Relaxed structures from a DFT study of the reaction GeH3SiH3(g) → GeH3* + SiH3* (dissociative adsorption) at neighbouring atoms of two dimers in one row (bare Si and bare Si) on otherwise H-covered Si(001)-2×1

They can include metastable forms and reference structures, such as a clean host or a free molecule. Learned potentials proposed many of the starting structures, and made any amorphous part.

A slab (GeH52Si113), relaxed in r2SCAN+rVV10 with the first 64 atoms held:
166
Lattice="15.3748 0 0 0 15.3748 0 0 0 27.5" pbc="T T F"
H 1.922 0.789 6
H 5.766 0.789 6
H 9.609 0.789 6
H 13.453 0.789 6
H 1.922 3.055 6
H 5.766 3.055 6
H 9.609 3.055 6
H 13.453 3.055 6
H 1.922 4.633 6
H 5.766 4.633 6
H 9.609 4.633 6
H 13.453 4.633 6
H 1.922 6.899 6
H 5.766 6.899 6
H 9.609 6.899 6
H 13.453 6.899 6
H 1.922 8.476 6
H 5.766 8.476 6
H 9.609 8.476 6
H 13.453 8.476 6
H 1.922 10.742 6
H 5.766 10.742 6
H 9.609 10.742 6
H 13.453 10.742 6
H 1.922 12.32 6
H 5.766 12.32 6
H 9.609 12.32 6
H 13.453 12.32 6
H 1.922 14.586 6
H 5.766 14.586 6
H 9.609 14.586 6
H 13.453 14.586 6
Si 1.922 1.922 6.968
Si 5.766 1.922 6.968
Si 9.609 1.922 6.968
Si 13.453 1.922 6.968
Si 1.922 5.766 6.968
Si 5.766 5.766 6.968
Si 9.609 5.766 6.968
Si 13.453 5.766 6.968
Si 1.922 9.609 6.968
Si 5.766 9.609 6.968
Si 9.609 9.609 6.968
Si 13.453 9.609 6.968
Si 1.922 13.453 6.968
Si 5.766 13.453 6.968
Si 9.609 13.453 6.968
Si 13.453 13.453 6.968
Si 0 1.922 8.327
Si 3.844 1.922 8.327
Si 7.687 1.922 8.327
Si 11.531 1.922 8.327
Si 0 5.766 8.327
Si 3.844 5.766 8.327
Si 7.687 5.766 8.327
Si 11.531 5.766 8.327
Si 0 9.609 8.327
Si 3.844 9.609 8.327
Si 7.687 9.609 8.327
Si 11.531 9.609 8.327
Si 0 13.453 8.327
Si 3.844 13.453 8.327
Si 7.687 13.453 8.327
Si 11.531 13.453 8.327
Si 7.656 0 9.688
Si 11.56 0 9.685
Si 15.34 0 9.684
Si 3.873 3.843 9.682
Si 7.651 3.844 9.683
Si 11.562 3.846 9.685
Si 15.341 3.843 9.681
Si 3.879 7.688 9.684
Si 7.656 7.687 9.684
Si 11.569 7.684 9.678
Si 15.345 7.688 9.682
Si 3.876 11.533 9.682
Si 7.652 11.531 9.686
Si 11.56 11.531 9.685
Si 15.341 11.532 9.683
Si 3.883 15.373 9.69
Si 1.922 -0.001 10.955
Si 1.92 3.841 10.957
Si 9.603 3.836 10.961
Si 1.924 7.691 10.958
Si 9.616 7.693 10.951
Si 1.921 11.534 10.956
Si 9.606 11.541 10.962
Si 9.608 15.363 10.965
Si 5.761 3.835 11.122
Si 13.454 3.838 11.122
Si 5.768 7.698 11.128
Si 13.455 7.691 11.121
Si 5.759 11.542 11.125
Si 13.453 11.538 11.122
Si 5.773 15.362 11.14
Si 13.449 15.371 11.124
Si 1.921 1.92 12.274
Si 9.607 1.914 12.276
Si 1.919 5.766 12.269
Si 9.619 5.773 12.269
Si 1.924 9.614 12.275
Si 9.624 9.609 12.269
Si 9.587 13.448 12.296
Si 1.92 13.455 12.274
Si 5.767 1.918 12.53
Si 13.45 1.918 12.526
Si 5.746 5.765 12.512
Si 13.464 5.763 12.514
Si 5.768 9.624 12.525
Si 13.455 9.615 12.518
Si 13.433 13.454 12.531
Si 5.796 13.443 12.558
Si 0.107 1.92 13.765
Si 3.734 1.919 13.768
Si 7.797 1.9 13.774
Si 11.42 1.908 13.769
Si 7.771 5.723 13.755
Si 0.11 5.765 13.766
Si 3.727 5.763 13.766
Si 11.439 5.753 13.757
Si 0.106 9.612 13.76
Si 3.736 9.621 13.774
Si 11.436 9.658 13.763
Si 7.8 9.766 13.754
Si 7.816 13.356 13.831
Si 11.404 13.432 13.777
Si 0.097 13.458 13.757
Si 3.739 13.455 13.762
Si 8.483 7.749 14.692
Si 10.867 7.704 14.934
Si 0.715 3.841 14.985
Si 3.123 3.841 14.986
Si 8.42 3.824 14.994
Si 10.826 3.837 14.985
Si 0.713 7.691 14.98
Si 3.121 7.69 14.978
Si 0.697 11.538 14.978
Si 3.099 11.545 14.983
Si 10.731 11.533 15.009
Si 8.391 15.338 14.987
Si 0.714 15.372 14.984
Si 3.122 15.371 14.986
Si 10.802 15.361 14.987
Si 8.312 11.511 15.274
H 5.526 9.852 16.137
H 7.966 7.862 16.318
H 11.404 11.518 16.346
H 0.178 -0.001 16.378
H 3.655 -0.001 16.381
H 7.876 0.011 16.389
H 11.343 0.002 16.38
H 0.18 3.845 16.379
H 3.659 3.848 16.38
H 7.879 3.857 16.386
H 11.356 3.853 16.381
H 0.184 7.689 16.377
H 3.652 7.673 16.376
H 11.238 7.686 16.381
H 0.163 11.533 16.373
H 3.602 11.561 16.391
Si 5.902 9.938 17.564
Ge 7.817 8.57 17.799
H 6.237 11.307 18.004
H 9.181 9.189 18.053
H 4.811 9.359 18.392
H 7.689 7.264 18.581

A slab (GeH52Si113), relaxed in r2SCAN+rVV10 with the first 64 atoms held:
166
Lattice="15.3748 0 0 0 15.3748 0 0 0 27.5" pbc="T T F"
H 1.922 0.789 6
H 5.766 0.789 6
H 9.609 0.789 6
H 13.453 0.789 6
H 1.922 3.055 6
H 5.766 3.055 6
H 9.609 3.055 6
H 13.453 3.055 6
H 1.922 4.633 6
H 5.766 4.633 6
H 9.609 4.633 6
H 13.453 4.633 6
H 1.922 6.899 6
H 5.766 6.899 6
H 9.609 6.899 6
H 13.453 6.899 6
H 1.922 8.476 6
H 5.766 8.476 6
H 9.609 8.476 6
H 13.453 8.476 6
H 1.922 10.742 6
H 5.766 10.742 6
H 9.609 10.742 6
H 13.453 10.742 6
H 1.922 12.32 6
H 5.766 12.32 6
H 9.609 12.32 6
H 13.453 12.32 6
H 1.922 14.586 6
H 5.766 14.586 6
H 9.609 14.586 6
H 13.453 14.586 6
Si 1.922 1.922 6.968
Si 5.766 1.922 6.968
Si 9.609 1.922 6.968
Si 13.453 1.922 6.968
Si 1.922 5.766 6.968
Si 5.766 5.766 6.968
Si 9.609 5.766 6.968
Si 13.453 5.766 6.968
Si 1.922 9.609 6.968
Si 5.766 9.609 6.968
Si 9.609 9.609 6.968
Si 13.453 9.609 6.968
Si 1.922 13.453 6.968
Si 5.766 13.453 6.968
Si 9.609 13.453 6.968
Si 13.453 13.453 6.968
Si 0 1.922 8.327
Si 3.844 1.922 8.327
Si 7.687 1.922 8.327
Si 11.531 1.922 8.327
Si 0 5.766 8.327
Si 3.844 5.766 8.327
Si 7.687 5.766 8.327
Si 11.531 5.766 8.327
Si 0 9.609 8.327
Si 3.844 9.609 8.327
Si 7.687 9.609 8.327
Si 11.531 9.609 8.327
Si 0 13.453 8.327
Si 3.844 13.453 8.327
Si 7.687 13.453 8.327
Si 11.531 13.453 8.327
Si 7.656 0 9.687
Si 11.562 0 9.684
Si 15.34 -0.001 9.685
Si 3.872 3.843 9.681
Si 7.651 3.845 9.683
Si 11.561 3.846 9.684
Si 15.34 3.843 9.682
Si 3.879 7.688 9.685
Si 7.657 7.687 9.684
Si 11.569 7.685 9.679
Si 15.344 7.688 9.684
Si 3.876 11.533 9.682
Si 7.653 11.531 9.686
Si 11.561 11.531 9.685
Si 15.341 11.532 9.684
Si 3.883 15.373 9.689
Si 1.919 3.84 10.958
Si 9.603 3.837 10.96
Si 1.924 7.689 10.959
Si 9.616 7.695 10.952
Si 1.922 11.533 10.956
Si 9.608 11.543 10.961
Si 1.923 15.37 10.956
Si 9.609 15.365 10.961
Si 5.759 3.835 11.121
Si 13.452 3.838 11.122
Si 5.769 7.697 11.128
Si 13.454 7.695 11.123
Si 5.759 11.544 11.123
Si 13.452 11.538 11.124
Si 5.772 15.363 11.138
Si 13.45 15.366 11.125
Si 1.919 1.917 12.271
Si 9.607 1.915 12.273
Si 1.918 5.763 12.272
Si 9.617 5.774 12.267
Si 1.924 9.612 12.274
Si 9.623 9.611 12.272
Si 1.924 13.451 12.278
Si 9.59 13.452 12.292
Si 5.766 1.919 12.528
Si 13.448 1.915 12.522
Si 5.742 5.763 12.512
Si 13.458 5.766 12.513
Si 5.773 9.624 12.521
Si 13.452 9.618 12.524
Si 13.435 13.451 12.538
Si 5.798 13.446 12.555
Si 0.103 1.913 13.761
Si 3.731 1.913 13.764
Si 7.797 1.902 13.769
Si 11.421 1.906 13.766
Si 7.768 5.73 13.753
Si 0.104 5.763 13.764
Si 3.725 5.757 13.775
Si 11.435 5.759 13.759
Si 0.108 9.617 13.763
Si 3.741 9.619 13.765
Si 11.429 9.667 13.772
Si 7.799 9.791 13.755
Si 3.745 13.449 13.764
Si 7.819 13.358 13.823
Si 11.402 13.43 13.778
Si 0.103 13.45 13.764
Si 8.477 7.764 14.67
Si 10.863 7.711 14.943
Si 0.701 3.836 14.979
Si 3.105 3.829 14.983
Si 8.428 3.827 14.984
Si 10.831 3.837 14.979
Si 0.706 7.69 14.977
Si 3.112 7.693 14.97
Si 0.717 11.534 14.989
Si 3.126 11.535 14.99
Si 10.711 11.54 15.017
Si 8.39 15.34 14.981
Si 0.716 15.369 14.985
Si 3.124 15.367 14.985
Si 10.8 15.362 14.985
Si 8.285 11.531 15.296
H 11.395 11.528 16.348
H 0.181 0 16.379
H 3.658 0.003 16.38
H 7.873 0.012 16.383
H 11.34 0.006 16.378
H 0.17 3.84 16.375
H 3.62 3.819 16.386
H 7.898 3.848 16.38
H 11.355 3.852 16.378
H 5.602 5.492 16.358
H 0.185 7.687 16.377
H 3.627 7.693 16.376
H 11.22 7.689 16.393
H 8.06 7.852 16.369
H 0.18 11.527 16.382
H 3.662 11.526 16.385
H 5.988 9.216 16.545
Ge 6.8 8.215 17.349
Si 5.847 6.077 17.696
H 6.814 5.255 18.46
H 4.582 6.224 18.451
H 7.502 8.878 18.525

A slab (GeH52Si113), relaxed in r2SCAN+rVV10 with the first 64 atoms held:
166
Lattice="15.3748 0 0 0 15.3748 0 0 0 27.5" pbc="T T F"
H 1.922 0.789 6
H 5.766 0.789 6
H 9.609 0.789 6
H 13.453 0.789 6
H 1.922 3.055 6
H 5.766 3.055 6
H 9.609 3.055 6
H 13.453 3.055 6
H 1.922 4.633 6
H 5.766 4.633 6
H 9.609 4.633 6
H 13.453 4.633 6
H 1.922 6.899 6
H 5.766 6.899 6
H 9.609 6.899 6
H 13.453 6.899 6
H 1.922 8.476 6
H 5.766 8.476 6
H 9.609 8.476 6
H 13.453 8.476 6
H 1.922 10.742 6
H 5.766 10.742 6
H 9.609 10.742 6
H 13.453 10.742 6
H 1.922 12.32 6
H 5.766 12.32 6
H 9.609 12.32 6
H 13.453 12.32 6
H 1.922 14.586 6
H 5.766 14.586 6
H 9.609 14.586 6
H 13.453 14.586 6
Si 1.922 1.922 6.968
Si 5.766 1.922 6.968
Si 9.609 1.922 6.968
Si 13.453 1.922 6.968
Si 1.922 5.766 6.968
Si 5.766 5.766 6.968
Si 9.609 5.766 6.968
Si 13.453 5.766 6.968
Si 1.922 9.609 6.968
Si 5.766 9.609 6.968
Si 9.609 9.609 6.968
Si 13.453 9.609 6.968
Si 1.922 13.453 6.968
Si 5.766 13.453 6.968
Si 9.609 13.453 6.968
Si 13.453 13.453 6.968
Si 0 1.922 8.327
Si 3.844 1.922 8.327
Si 7.687 1.922 8.327
Si 11.531 1.922 8.327
Si 0 5.766 8.327
Si 3.844 5.766 8.327
Si 7.687 5.766 8.327
Si 11.531 5.766 8.327
Si 0 9.609 8.327
Si 3.844 9.609 8.327
Si 7.687 9.609 8.327
Si 11.531 9.609 8.327
Si 0 13.453 8.327
Si 3.844 13.453 8.327
Si 7.687 13.453 8.327
Si 11.531 13.453 8.327
Si 7.656 0 9.688
Si 11.56 0 9.685
Si 15.34 0 9.685
Si 3.873 3.843 9.681
Si 7.651 3.844 9.682
Si 11.562 3.845 9.685
Si 15.341 3.843 9.681
Si 3.879 7.688 9.684
Si 7.656 7.687 9.684
Si 11.569 7.685 9.679
Si 15.344 7.688 9.683
Si 3.876 11.533 9.683
Si 7.653 11.531 9.686
Si 11.561 11.531 9.685
Si 15.341 11.532 9.683
Si 3.883 15.373 9.689
Si 1.922 -0.001 10.955
Si 1.92 3.841 10.957
Si 9.603 3.834 10.959
Si 1.924 7.691 10.958
Si 9.616 7.693 10.951
Si 1.921 11.534 10.956
Si 9.607 11.54 10.961
Si 9.608 15.363 10.965
Si 5.761 3.835 11.121
Si 13.454 3.838 11.123
Si 5.769 7.7 11.128
Si 13.455 7.691 11.122
Si 5.76 11.542 11.125
Si 13.452 11.537 11.123
Si 5.773 15.362 11.139
Si 13.449 15.37 11.125
Si 1.921 1.92 12.274
Si 9.606 1.914 12.276
Si 1.919 5.766 12.269
Si 9.62 5.771 12.266
Si 1.924 9.614 12.274
Si 9.622 9.609 12.271
Si 9.587 13.448 12.295
Si 1.92 13.455 12.274
Si 5.767 1.918 12.53
Si 13.449 1.918 12.526
Si 5.745 5.765 12.509
Si 13.464 5.763 12.514
Si 5.771 9.624 12.526
Si 13.453 9.616 12.52
Si 13.432 13.453 12.533
Si 5.796 13.444 12.557
Si 7.771 5.723 13.749
Si 0.107 1.92 13.765
Si 3.734 1.919 13.767
Si 7.796 1.901 13.773
Si 11.42 1.907 13.769
Si 0.11 5.765 13.767
Si 3.727 5.763 13.765
Si 11.438 5.752 13.756
Si 0.105 9.613 13.761
Si 3.737 9.622 13.771
Si 11.432 9.659 13.766
Si 7.802 9.772 13.759
Si 7.816 13.355 13.829
Si 11.402 13.43 13.779
Si 0.097 13.457 13.758
Si 3.739 13.455 13.761
Si 8.48 7.748 14.692
Si 10.863 7.702 14.935
Si 0.715 3.841 14.985
Si 3.123 3.84 14.986
Si 8.419 3.826 14.992
Si 10.825 3.837 14.984
Si 0.716 7.692 14.981
Si 3.124 7.691 14.976
Si 0.698 11.538 14.979
Si 3.102 11.544 14.982
Si 10.723 11.534 15.013
Si 8.39 15.338 14.985
Si 0.714 15.372 14.984
Si 3.123 15.371 14.985
Si 10.801 15.361 14.987
Si 8.302 11.519 15.287
H 5.546 9.881 16.157
H 7.913 7.779 16.307
H 11.403 11.517 16.347
H 0.179 -0.001 16.378
H 7.875 0.01 16.388
H 11.34 0.003 16.38
H 0.18 3.844 16.38
H 3.659 3.848 16.38
H 7.877 3.863 16.383
H 11.356 3.853 16.38
H 0.192 7.69 16.38
H 3.654 7.675 16.374
H 11.237 7.68 16.381
H 0.164 11.534 16.373
H 3.606 11.557 16.39
H 3.657 15.373 16.38
Si 5.935 9.914 17.582
Ge 7.853 8.541 17.766
H 9.229 9.17 17.903
H 6.264 11.267 18.073
H 4.853 9.297 18.396
H 7.772 7.269 18.608

A slab (GeH52Si113), relaxed in r2SCAN+rVV10 with the first 64 atoms held:
166
Lattice="15.3748 0 0 0 15.3748 0 0 0 27.5" pbc="T T F"
H 1.922 0.789 6
H 5.766 0.789 6
H 9.609 0.789 6
H 13.453 0.789 6
H 1.922 3.055 6
H 5.766 3.055 6
H 9.609 3.055 6
H 13.453 3.055 6
H 1.922 4.633 6
H 5.766 4.633 6
H 9.609 4.633 6
H 13.453 4.633 6
H 1.922 6.899 6
H 5.766 6.899 6
H 9.609 6.899 6
H 13.453 6.899 6
H 1.922 8.476 6
H 5.766 8.476 6
H 9.609 8.476 6
H 13.453 8.476 6
H 1.922 10.742 6
H 5.766 10.742 6
H 9.609 10.742 6
H 13.453 10.742 6
H 1.922 12.32 6
H 5.766 12.32 6
H 9.609 12.32 6
H 13.453 12.32 6
H 1.922 14.586 6
H 5.766 14.586 6
H 9.609 14.586 6
H 13.453 14.586 6
Si 1.922 1.922 6.968
Si 5.766 1.922 6.968
Si 9.609 1.922 6.968
Si 13.453 1.922 6.968
Si 1.922 5.766 6.968
Si 5.766 5.766 6.968
Si 9.609 5.766 6.968
Si 13.453 5.766 6.968
Si 1.922 9.609 6.968
Si 5.766 9.609 6.968
Si 9.609 9.609 6.968
Si 13.453 9.609 6.968
Si 1.922 13.453 6.968
Si 5.766 13.453 6.968
Si 9.609 13.453 6.968
Si 13.453 13.453 6.968
Si 0 1.922 8.327
Si 3.844 1.922 8.327
Si 7.687 1.922 8.327
Si 11.531 1.922 8.327
Si 0 5.766 8.327
Si 3.844 5.766 8.327
Si 7.687 5.766 8.327
Si 11.531 5.766 8.327
Si 0 9.609 8.327
Si 3.844 9.609 8.327
Si 7.687 9.609 8.327
Si 11.531 9.609 8.327
Si 0 13.453 8.327
Si 3.844 13.453 8.327
Si 7.687 13.453 8.327
Si 11.531 13.453 8.327
Si 3.877 0 9.684
Si 7.654 0 9.683
Si 11.566 0 9.682
Si 15.343 0 9.684
Si 3.875 3.843 9.683
Si 7.655 3.844 9.683
Si 11.567 3.843 9.682
Si 15.341 3.844 9.685
Si 3.876 7.688 9.684
Si 7.654 7.688 9.684
Si 11.564 7.688 9.683
Si 15.342 7.687 9.685
Si 3.876 11.531 9.684
Si 7.654 11.531 9.685
Si 11.564 11.531 9.684
Si 15.341 11.53 9.686
Si 1.923 -0.001 10.959
Si 9.611 0.002 10.953
Si 1.922 3.843 10.959
Si 9.612 3.842 10.953
Si 1.922 7.687 10.96
Si 9.609 7.689 10.956
Si 1.922 11.53 10.96
Si 9.609 11.532 10.959
Si 5.765 -0.001 11.126
Si 13.454 0.001 11.125
Si 5.764 3.843 11.123
Si 13.452 3.844 11.128
Si 5.765 7.689 11.127
Si 13.452 7.687 11.126
Si 5.764 11.53 11.127
Si 13.451 11.529 11.129
Si 1.922 1.921 12.275
Si 9.611 1.922 12.27
Si 1.922 5.765 12.275
Si 9.614 5.764 12.265
Si 1.922 9.608 12.277
Si 9.607 9.609 12.275
Si 1.923 13.452 12.276
Si 9.611 13.457 12.269
Si 5.764 1.922 12.525
Si 13.452 1.922 12.529
Si 5.763 5.765 12.523
Si 13.45 5.767 12.531
Si 5.763 9.61 12.532
Si 13.448 9.606 12.531
Si 5.765 13.452 12.528
Si 13.453 13.454 12.527
Si 7.8 5.766 13.748
Si 0.11 1.921 13.769
Si 3.735 1.921 13.768
Si 7.796 1.923 13.759
Si 11.42 1.921 13.768
Si 0.108 5.765 13.768
Si 3.735 5.765 13.77
Si 11.415 5.767 13.771
Si 0.106 9.608 13.768
Si 3.733 9.609 13.774
Si 7.797 9.608 13.768
Si 11.414 9.603 13.773
Si 0.108 13.453 13.767
Si 3.735 13.451 13.772
Si 7.8 13.453 13.76
Si 11.42 13.457 13.765
Si 0.718 -0.001 14.988
Si 3.127 0 14.988
Si 8.4 0.003 14.982
Si 10.809 0.001 14.988
Si 0.718 3.843 14.988
Si 3.127 3.843 14.988
Si 8.401 3.846 14.978
Si 10.808 3.843 14.985
Si 0.715 7.686 14.988
Si 3.123 7.685 14.991
Si 8.379 7.68 14.993
Si 10.792 7.684 14.997
Si 0.712 11.531 14.986
Si 3.12 11.53 14.992
Si 8.401 11.533 14.995
Si 10.81 11.534 14.979
H 0.182 -0.001 16.381
H 3.662 0.001 16.382
H 7.859 0.015 16.373
H 11.343 -0.001 16.383
H 0.183 3.843 16.381
H 3.663 3.843 16.382
H 7.864 3.843 16.371
H 11.34 3.845 16.381
H 0.179 7.686 16.381
H 3.652 7.682 16.387
H 11.325 7.683 16.392
H 0.176 11.531 16.38
H 3.644 11.53 16.389
H 11.34 11.537 16.376
Ge 7.315 7.591 17.125
H 6.244 8.677 17.209
Si 7.667 11.676 17.209
H 6.623 6.238 17.291
H 6.183 11.645 17.285
H 8.147 12.962 17.782
H 8.219 10.566 18.027
H 8.289 7.783 18.284

A slab (GeH52Si113), relaxed in r2SCAN+rVV10 with the first 64 atoms held:
166
Lattice="15.3748 0 0 0 15.3748 0 0 0 27.5" pbc="T T F"
H 1.922 0.789 6
H 5.766 0.789 6
H 9.609 0.789 6
H 13.453 0.789 6
H 1.922 3.055 6
H 5.766 3.055 6
H 9.609 3.055 6
H 13.453 3.055 6
H 1.922 4.633 6
H 5.766 4.633 6
H 9.609 4.633 6
H 13.453 4.633 6
H 1.922 6.899 6
H 5.766 6.899 6
H 9.609 6.899 6
H 13.453 6.899 6
H 1.922 8.476 6
H 5.766 8.476 6
H 9.609 8.476 6
H 13.453 8.476 6
H 1.922 10.742 6
H 5.766 10.742 6
H 9.609 10.742 6
H 13.453 10.742 6
H 1.922 12.32 6
H 5.766 12.32 6
H 9.609 12.32 6
H 13.453 12.32 6
H 1.922 14.586 6
H 5.766 14.586 6
H 9.609 14.586 6
H 13.453 14.586 6
Si 1.922 1.922 6.968
Si 5.766 1.922 6.968
Si 9.609 1.922 6.968
Si 13.453 1.922 6.968
Si 1.922 5.766 6.968
Si 5.766 5.766 6.968
Si 9.609 5.766 6.968
Si 13.453 5.766 6.968
Si 1.922 9.609 6.968
Si 5.766 9.609 6.968
Si 9.609 9.609 6.968
Si 13.453 9.609 6.968
Si 1.922 13.453 6.968
Si 5.766 13.453 6.968
Si 9.609 13.453 6.968
Si 13.453 13.453 6.968
Si 0 1.922 8.327
Si 3.844 1.922 8.327
Si 7.687 1.922 8.327
Si 11.531 1.922 8.327
Si 0 5.766 8.327
Si 3.844 5.766 8.327
Si 7.687 5.766 8.327
Si 11.531 5.766 8.327
Si 0 9.609 8.327
Si 3.844 9.609 8.327
Si 7.687 9.609 8.327
Si 11.531 9.609 8.327
Si 0 13.453 8.327
Si 3.844 13.453 8.327
Si 7.687 13.453 8.327
Si 11.531 13.453 8.327
Si 3.877 0 9.684
Si 7.654 0 9.684
Si 11.565 0.001 9.683
Si 15.343 0 9.684
Si 3.876 3.844 9.683
Si 7.655 3.844 9.683
Si 11.567 3.843 9.682
Si 15.341 3.844 9.685
Si 3.876 7.688 9.684
Si 7.654 7.688 9.684
Si 11.564 7.688 9.683
Si 15.342 7.687 9.685
Si 3.876 11.531 9.684
Si 7.655 11.531 9.685
Si 11.564 11.531 9.684
Si 15.341 11.531 9.686
Si 1.923 0 10.959
Si 9.611 0.002 10.955
Si 1.922 3.844 10.959
Si 9.613 3.841 10.953
Si 1.922 7.688 10.959
Si 9.609 7.688 10.956
Si 1.921 11.531 10.959
Si 9.609 11.532 10.959
Si 5.766 -0.001 11.126
Si 13.453 0.001 11.125
Si 5.764 3.843 11.123
Si 13.452 3.845 11.128
Si 5.765 7.689 11.127
Si 13.452 7.687 11.126
Si 5.765 11.53 11.127
Si 13.451 11.53 11.128
Si 1.922 1.922 12.275
Si 9.611 1.922 12.272
Si 1.922 5.766 12.275
Si 9.614 5.764 12.265
Si 1.921 9.609 12.276
Si 9.608 9.609 12.274
Si 1.922 13.453 12.275
Si 9.61 13.457 12.271
Si 5.764 1.922 12.525
Si 13.453 1.922 12.529
Si 5.763 5.765 12.524
Si 13.451 5.767 12.531
Si 5.763 9.61 12.531
Si 13.449 9.606 12.531
Si 5.765 13.451 12.529
Si 13.452 13.455 12.526
Si 7.8 5.764 13.748
Si 0.11 1.922 13.768
Si 3.735 1.922 13.769
Si 7.796 1.923 13.761
Si 11.42 1.921 13.769
Si 0.109 5.765 13.769
Si 3.735 5.765 13.769
Si 11.416 5.767 13.77
Si 0.107 9.608 13.768
Si 3.733 9.61 13.773
Si 7.797 9.607 13.767
Si 11.415 9.603 13.772
Si 0.108 13.454 13.767
Si 3.734 13.451 13.77
Si 7.799 13.451 13.763
Si 11.421 13.458 13.765
Si 0.718 0 14.988
Si 3.127 0 14.988
Si 8.4 0.002 14.984
Si 10.809 0.001 14.99
Si 0.718 3.843 14.989
Si 3.127 3.844 14.99
Si 8.402 3.846 14.98
Si 10.809 3.844 14.986
Si 0.717 7.687 14.988
Si 3.125 7.686 14.99
Si 8.38 7.679 14.992
Si 10.793 7.684 14.995
Si 0.713 11.531 14.986
Si 3.12 11.531 14.99
Si 8.402 11.53 14.998
Si 10.81 11.534 14.977
H 0.182 -0.001 16.381
H 7.857 0.013 16.374
H 11.345 0.001 16.383
H 0.182 3.843 16.382
H 3.666 3.847 16.383
H 7.866 3.846 16.374
H 11.341 3.846 16.382
H 0.181 7.686 16.382
H 3.657 7.685 16.385
H 11.326 7.683 16.39
H 0.176 11.532 16.38
H 3.645 11.532 16.387
H 11.34 11.535 16.375
H 3.663 15.373 16.381
Ge 7.323 7.612 17.129
H 6.299 8.742 17.23
Si 7.69 11.668 17.221
H 6.578 6.288 17.289
H 6.21 11.583 17.331
H 8.135 12.976 17.771
H 8.296 10.588 18.039
H 8.315 7.751 18.279
